Zn_Cu in CuAl2(001) (θ phase, Al-terminated, site depth 3.5 Å)
functional: rev-vdW-DF2
Zn z-coordinate relative to the top atoms of the clean slab (positive towards vacuum): -3.42 Å
Zn displacement from the ideal lattice site: 0.04 Å
distance between Zn and the closest Cu atom: 2.43 Å
distance between Zn and the closest Al atom: 2.62 Å
net charge on zinc (Bader partitioning): -1.27 e
maximum displacement of the host atoms: 0.09 Å

second transition state in the aqueous oxidation of the Si-Sb bond of SiH2(OH)-SbH2 (a cluster model of antimony-doped silicon) by HO2⁻, 3 further explicit waters, etchant at 1 mol/L, multistep oxidation; at this point: Sb-O forms, Si-Sb breaks and O-O breaks
functional: ωB97M-V/SMD//B3LYP-D4
Si(central)–Sb(leaving) Wiberg index: 0.48
IAO partial charge of the central Si: 1.14 e
IAO charge q(Sb) of the leaving atom: -0.16 e

the reaction Ru(PhEt)(chd)* → Ru(cyclo[CH2CHCHCHCHCH])(PhEt)* + H* on Ru(10-15), PhEt: ethylbenzene, chd: 1,3-cyclohexadiene
functional: RPBE//rev-vdW-DF2
remark: a bond is so stretched that an adsorbate may be little more than its pieces
activation energy from the adsorbed reactant: 0.43 eV

In-Ga-Zn oxide (amorphous, 3:1:2 metal atomic ratio), O atom (bonded to 3 In and 1 Zn at 2.14 to 2.20 Å), defect-free, quenched sample 6
functional: LAK on r²SCAN geometries
remark: such values missed their lab check; a learned potential made the glass
¹⁷O quadrupole coupling constant (C_Q): -1.35 MHz

Mo(CH2CCH2) adsorbed on Mo(321)
functional: RPBE//rev-vdW-DF2
remark: the same calculation in rev-vdW-DF2 missed its lab check
E_form (ref. Mo(s), CH4(g), H2(g)): 3.33 eV

amorphous Si3N4 with 4.3×10¹⁴ cm⁻² NH2 and 4.3×10¹⁴ cm⁻² NH, reaction Ru(PhEt)(Et-chd) → Ru(PhEt)* + Et-chd (Ru(PhEt)(Et-chd) = (1-ethyl-1,4-cyclohexadiene)(ethylbenzene)ruthenium) at a full inhibitor layer of acetic acid (bound by AcOH + NH2* → C2H3O2* + NH3; 4.3 per nm²), less one molecule per cell,, 1.16 nm² cell, gas at 10 Pa
functional: transition-state theory on HSE06-D3(BJ)//r²SCAN+rVV10
remark: not checked against measurements; from a constrained structure, not a true saddle; its edge-sharing tetrahedra may be unusually reactive; one patch of a glass that a learned potential made; the slab has a lower form; with estimated vibrations
log10 of the reaction probability per surface collision at 250 °C: -16.4

clean (110) surface of tungsten, reaction MoO2(acac)2 → C10H13MoO6* + H* (by C-H scission; MoO2(acac)2 = bis(acetylacetonato)dioxomolybdenum) at a full inhibitor layer of aniline (bound by aniline → C6H6N* + ½ H2; 2.0 per nm²), less one molecule per cell,, 1.48 nm² cell
functional: r²SCAN+rVV10
q_Bader of the reacting W atom at the transition state: 0.23 e
q_Bader of the reacting C atom at the transition state: -0.16 e
q_Bader of the reacting H atom at the transition state: -0.11 e

the gas-phase reaction Ta(NEt)F3 → Ta(NEt)F2 + F
functional: a collision-limit estimate on r²SCAN-D4//PBE0-D3(BJ)
remark: not checked against measurements
log10 of an upper bound on the high-pressure rate constant in s⁻¹ at 200 °C: -51.4
log10 of an upper bound on the high-pressure rate constant in s⁻¹ at 300 °C: -39.4
log10 of an upper bound on the high-pressure rate constant in s⁻¹ at 400 °C: -31.0

gas-phase dissociative ionization e⁻ + ZnMeI → ZnMe⁺ + I + 2 e⁻
functional: ωB97M-V//ωB97X-D3(BJ)
remark: not checked against measurements
thermochemical threshold at 0 K: 10.67 eV

the gas-phase dissociative electron attachment e⁻ + VH3 → VH2 + H⁻
functional: PBE0-D3(BJ)//ωB97X-D3(BJ)
remark: not checked against measurements
thermochemical threshold at 0 K: 1.54 eV

aqueous cleavage of the Si-Si bond of SiH(NH2)2-SiH3 (a cluster model of silicon-rich nitride) by OH⁻, 3 further explicit waters, etchant at 1 mol/L, associative path
functional: DLPNO-CCSD(T)/CBS//B3LYP-D4 plus ωB97M-V/SMD solvation
remark: this method missed its lab check
Gibbs free energy barrier at 25 °C (largest rise from the reactants or any preceding minimum): 48.8 kJ mol⁻¹
log10(k_Eyring/s⁻¹) per bond at 25 °C with 1 mol/L etchant: 4.2

clean (100)-oriented TiN surface, surface Ti atom (bonded to 5 N, and to N of the adsorbate; 0.1 Å below the adsorbate-free surface's top heavy atom) beside intact adsorbed 1,2,4-triazole, coverage 0.86 per nm²
functional: RPBE ΔSCF on r²SCAN+rVV10 geometries
remark: its lab check passed, but had no case like this; its calibration, in a metal, may not carry over
Ti 2p3/2 core-level binding energy (CLBE, Fermi-level reference, aligned to one measured peak): 454.84 eV

boron substituted for silicon at the (112)[1-10] symmetrical tilt grain boundary in C11b-structured MoSi2, most stable site, one solute atom per 0.82 nm²
functional: r2SCAN
shortest B–Si interatomic distance involving the solute: 2.08 Å
shortest B–Mo interatomic distance involving the solute: 2.24 Å
q_Bader of the B solute: -0.97 e
Voronoi volume VV of solute B: 13.1 Å³

low-quartz SiO2 (0001) surface covered with geminal silanols at 9.7 OH groups per nm², etch step (*O)Si(OH)3 + H2O(g) + H2O(g) → *OH + H2O(g) + Si(OH)4(g) (H2O breaking the last Si-O back bond, with a second H2O as the proton's relay; once the site has reacted with 1 H2O), 1.44 nm² cell
functional: r²SCAN+rVV10
HOMO level of the slab before the etch step (E_vac = 0): -7.94 eV
pre-reaction lowest unoccupied energy level of the slab with respect to vacuum: -1.64 eV
μ⊥(TS) − μ⊥(initial surface) per cell, positive toward the vacuum: -0.01 e Å

one Mn atom on a substrate-free 1H-WSe2 single layer with an isolated Se vacancy in the upper atomic plane of Se, where it lands from below
functional: r²SCAN+rVV10
remark: this method missed its lab check
z − z_mid, with z_mid the mid-plane of the sheet: -3.41 Å

NH3 on N-terminated ε-TaN(10-11)
functional: rev-vdW-DF2
d(N_ads–Ta_surf), shortest: 2.28 Å
longest intra-adsorbate N-H bond length: 1.03 Å

amorphous Ga-Zn oxide (Ga:Zn = 1:5), Zn atom (bonded to 3 O and 1 H; to 4 O without the defect; 1.66 Å from the defect) at an O vacancy holding one H (charge +1; as H on metal; the missing O was bonded to 4 Zn; nearest metals Zn at 1.7 Å, Zn at 2.1 Å, Zn at 2.7 Å, Zn at 2.7 Å and Ga at 3.2 Å)
functional: r2SCAN
remark: such values missed their lab check; a learned potential made the glass
C_Q (e²qQ/h) of ⁶⁷Zn: 17.4 MHz
asymmetry ηQ of the quadrupole coupling tensor: 0.66

Al [Fm-3m], Y on Al's site
functional: PBEsol
remark: this method missed its lab check
isotropic elastic dipole (positive for lattice expansion): 8.3 eV

free pair of neutral selenium and tellurium atoms, lowest electronic state found, spin-unrestricted
functional: scalar-relativistic r²SCAN
remark: spin-contaminated, so the true ground state's may differ
Nα − Nβ at R = 0.35 Å: 0.00
Nα − Nβ at R = 0.4 Å: 0.00

layered hexagonal Al0.75Sc0.25N, held flat, with Zr substituted on 6.25% of cation sites and 2.08% of cation sites left vacant for charge compensation, stress-free, one quasi-random Al32Sc12Zr3N48 cell
functional: r²SCAN+rVV10
remark: not checked against measurements
total energy difference with respect to the wurtzite phase: 85.1 meV per formula unit

BC adsorbate on RuAl(100), Al-terminated
functional: optB88-vdW//rev-vdW-DF2
remark: the same calculation in rev-vdW-DF2 missed its lab check
formation energy (gas-phase references: BH3, CH4, H2): 1.78 eV

diamond-cubic Ge [Fd-3m], Sb on Ge's site, in its lowest form at each charge
functional: r2SCAN
isotropic elastic dipole in charge state +1 with the Fermi level at the VBM (positive for lattice expansion): 5.9 eV

vapor-phase conversion of WCl6 and SiH2Cl2 into WHCl5 and SiHCl3 by exchange of ligands
functional: CCSD(T)//ωB97X-D3(BJ)
remark: not checked against measurements
enthalpy change of the reaction at 298 K: -15.5 kJ mol⁻¹

SiFI3 on Ni-terminated δ-Ni2Si(100), indexed with b < a < c
functional: detailed balance with unit sticking on optB88-vdW//rev-vdW-DF2
remark: the same calculation in rev-vdW-DF2 missed its lab check on binding energies
log₁₀ of the desorption rate coefficient in s⁻¹ at 200 °C: -1.3
log₁₀ of the desorption rate coefficient in s⁻¹ at 300 °C: 1.9
log₁₀ of the desorption rate coefficient in s⁻¹ at 400 °C: 4.1